* Zr₃Ta₅C₈ [C2/m, monoclinic], neutral V_C (site 3 of 4), 48-atom supercell, elemental reference states: DFT-HSE06 (remark: doubtful: it includes the strain energy of another functional's geometry) ΔE_f 0.5 eV
* Ti₄Al₃ [Cmmm, orthorhombic], Si_Al, on 1 of 12 sublattice sites: DFT-r2SCAN a 5.131 Å, lattice parameter b 8.884 Å, c lattice constant 4.917 Å, average distance from the dopant site to its 12 nearest neighbors 2.757 Å, lattice volume change on a per-atom basis -0.971 %
* Hf4GaSnN2 [P-6m2], neutral Ga-on-Hf antisite (site 1 of 2), 32-atom cell, from the pure elements: DFT-r2SCAN (remark: doubtful) ΔE_f 3.4 eV
* YRhAl₄Ge₂ [R-3m, rhombohedral], neutral Rh_Ge, 32-atom supercell, elemental reference states: DFT-r2SCAN ΔE_f 0.3 eV
* Ca5MgS6 [C2/m], neutral Li interstitial, 36-atom cell, from the pure elements: MS0 (remark: doubtful: it includes the strain energy of another functional's geometry) ΔE_f 1.4 eV
* MgScIrNi(1 1 0) [F-43m, cubic], film 8.8 angstroms in thickness: r2SCAN+rVV10 E_surf 1.9 J/m²
* Ta₁₀Ge₅Si [F222, orthorhombic], neutral V_Ge (10-fold site), 32-atom supercell, elemental reference states: DFT-r2SCAN ΔE_f 3.8 eV
* phi-AgIn₂ [I4/mcm, tetragonal], Au_In, on 1 of 16 sublattice sites: DFT-HSE06 N(E) within ~0.4 eV of E_F 0.337 states/eV per atom